compound	space group	case	method	mean distance to the nearest neighbour [Å]	mean distance from the Pt site to its 8 nearest neighbours [Å]
cubic intermetallic PtTi	Pm-3m	at the lattice parameters of NiTi	DFT-PBEsol	2.570	2.570